With HSE06+D3(BJ), we obtain for C24H16 (P2_1) an electron effective mass of 3.35 m_e.
Calculations on γ-PbGe4O9 with LAK (remark: doubtful) yield an electron effective mass of 1.96 m_e.
With LDA, we obtain for Ga2STe2 (Imm2) (-0.75% biaxial strain parallel to (100)) an electron effective mass of 0.14 m_e.
With GLLB-SC, we obtain for Na2ZnBr4 (Cmmm) (+2% (001) biaxial strain, out-of-plane dimension fixed) an electron effective mass of 0.52 m_e.
With r²SCAN, we obtain for B8P6SbAs (Amm2) (-3.6% strain along [001], no Poisson relaxation) an electron effective mass of 0.29 m_e.
Calculations on LiH3O2 (C2/m) (-0.75% biaxial strain parallel to (001)) with LDA yield an electron effective mass of 0.53 m_e.
Calculations on Ba2TlO3F (P4/nmm) with r²SCAN yield an electron effective mass of 0.32 m_e.
With r2SCAN+D3(BJ), we obtain for 1T-SnSe2 (P-3m1) an electron effective mass of 0.33 m_e. When SnSe2 (P-3m1) is measured, the electron mass is 2.9 m_e (trigonal, density-of-states).
Calculations on C4H3BrN2 (P2_1/c) (at p = 2 GPa) with r2SCAN+D3(BJ) yield an electron effective mass of 3.22 m_e.
Calculations on CaIn2S4 (R3m) with LDA yield an electron effective mass of 0.22 m_e.
With rMS-RPBEl, we obtain for Hg3Be2S5 (R3m) an electron effective mass of 0.11 m_e.
Calculations on Na2H16SO12 (P-1) (+2.25% (001) biaxial strain, out-of-plane dimension fixed) with HSE06+D3 yield an electron effective mass of 0.53 m_e.